Calculated properties

| Formula | Symmetry | Case | Functional | Remark | Result | experimental value |
|---|---|---|---|---|---|---|
| Cu₃SbSe₄ | I4̄2m, no. 121 | - | HSE06 with spin-orbit coupling | - | theoretical band gap 0.00 eV | band gap = 0.3 eV |
| Ti₁₉Zn₁₀O₄₈ | P2/m, no. 10 | - | DFT-HSE06 | - | density 4.38 g/cm³; energy above competing phases 56 meV/atom | - |
| AlCoFe₃Si₃ | R3, no. 146 | neutral iron vacancy defect | DFT-r2SCAN | - | change of the net moment by a vacancy -1.75 μB | - |
| Cs2SnWN4 | I-4 | (100) surface | r2SCAN+rVV10 | - | ionization potential 3.16 eV | - |
| Pa₂InO₆ | P2₁/m, no. 11 | spin polarization neglected | r2SCAN+rVV10 | - | formation energy -3.28 eV per atom | - |
| Nb11WSi11B | Amm2 | - | DFT-r2SCAN | - | volume 14.9 Å³ per atom | - |
| Ga₃P₆N₁₃ (101̄1) | R3m, no. 160 | - | DFT-r2SCAN | may be polar | surface energy 1.87 J/m² | - |
| TiZn₂GeN₄ | I4̄, no. 82 | - | DFT-HSE06 | - | theoretical band gap 3.94 eV | - |
| Bi₂NiTi₄ (110) | I4/mcm, no. 140 | slab: large | learned potential, on a structure that it relaxed and DFT didn't | - | adsorption energy of O by a learned potential, on a structure that it relaxed and DFT didn't -2.88 eV | - |
| Y2NiMnO6 | P21/c | - | r2SCAN+U | - | shear modulus 93 GPa; Young's modulus 240 GPa | - |
| TiZnMgO₄ | P4₁22, no. 91 | - | DFT-HSE06 | - | theoretical least direct gap 4.51 eV | - |
| In2SnS4 | Pnma | (101) surface | r2SCAN+rVV10 | - | surface energy 0.45 J/m² | - |
| GaNbSi | Cmcm, no. 63 | - | DFT-r2SCAN | - | bulk modulus 159 GPa | - |
| AgMg8Cd7Te16 | Pm | (001) surface | RPBE | - | adsorption energy of whole H2O in RPBE -0.09 eV | - |
| α-CuI₂O₆ | - | - | r2SCAN+U | - | shear modulus 21 GPa; Young's modulus 53 GPa | - |
| AlMg₂Ge₂P₅ | C222₁, no. 20 | - | derived from HSE06, and from the study of doping limits (r2SCAN, against HSE06's band edges) | - | span between the two doping limits 0.53 eV | - |
| Ti₃GeN (130) | Cmcm, no. 63 | - | DFT-r2SCAN | - | work function 4.03 eV | - |
| BeCd₂Te₃ | Cmc2₁, no. 36 | - | r2SCAN+rVV10 | - | energy above competing phases 13 meV/atom | - |
| Mn₅KGe₃ | Cmcm, no. 63 | - | DFT-r2SCAN | - | formation energy -0.17 eV per atom | - |
| NbTa₃Sr₂Ra₂O₁₄ | Pmm2, no. 25 | - | DFT-HSE06 | - | volume 14.8 Å³ per atom | - |
| VMg₂O₃ | Immm, no. 71 | - | DFT-r2SCAN | - | bulk modulus 175 GPa | - |
| anhydrite II (CaSO₄) | - | (100) facet | r2SCAN+rVV10 | - | semilocal ionisation energy 7.98 eV; semilocal electron affinity 1.07 eV | - |
| NiY₃ | Cmcm, no. 63 | elements: metals | DFT-r2SCAN | - | energy of the cheapest swap of two unlike atoms 3.73 eV | - |
| PtZrGe | Pnma, no. 62 | helium interstitial | DFT-r2SCAN | - | change of the cell's net moment with one He atom added 0.00 μB | - |